1. kesterite Ag2ZnSiSe4, (0 0 1) surface plane: r²SCAN (remark: may be polar) surface energy γ 0.50 J/m^2
2. Sc4Cr5Re2O28 (P1), (01-2) surface: r²SCAN+rVV10 (remark: from the mean of two faces 0.3 eV apart; the crystal distorts in a learned potential) ionization potential (semilocal DFT) 8.73 eV, semilocal electron affinity χ = E_vac − EC 6.17 eV
3. CsTa14Si14N35 (P-6, hexagonal): r²SCAN mass per unit volume 7.04 g/cm^3, formation energy with respect to competing phases 50 meV/atom, cohesion energy 6.64 eV atom⁻¹, DOS(EF) 0.19 per eV per atom
4. LaWO4I (Pc, monoclinic): r²SCAN+U formation enthalpy -2.62 eV atom⁻¹
5. Ir2TlAs2 (I4/mmm): r²SCAN mean atomic volume 21.6 Å³ per atom
6. ordered Ca2Ge0.5Si0.5 (P4/mmm, tetragonal), (1 0 1) surface plane: r²SCAN (remark: on (101), N next to Ca, H to Ca and Si) r²SCAN barrier height Eb for dissociative chemisorption of gaseous NH3 0.04 eV, r2SCAN activation energy for dissociation of adsorbed NH3 0.80 eV, r²SCAN transition state energy for dissociative chemisorption of NH3 0.04 eV, energy of dissociatively adsorbed NH3 with adjacent fragments, using the r²SCAN functional -0.75 eV
7. Sc2MoAl3 (R-3m, rhombohedral), (11-23) surface plane: r²SCAN surface energy γ 1.74 J/m^2
8. Mg2HgAs2 (Ibca, orthorhombic), (1 1 0) surface plane: r²SCAN surface energy γ 0.51 J/m^2
9. Cs4AuI3 (Im-3m, cubic), against: Si: G₀W₀@r²SCAN quasi-particle gap from single-shot GW 5.09 eV
10. ZnAl2SiP4 (I-42m, tetragonal): r²SCAN mass per unit volume 2.85 g/cm^3, formation energy with respect to competing phases 5 meV/atom, cohesion energy 3.93 eV atom⁻¹
11. GeSiSe4 (P-42m): r²SCAN+rVV10 compression modulus 30 GPa
12. SmBO3 (samarium orthoborate) (Pnma, orthorhombic): HSE06 (remark: 4f moments left out) net magnetic moment μ 0.00 μ_B/atom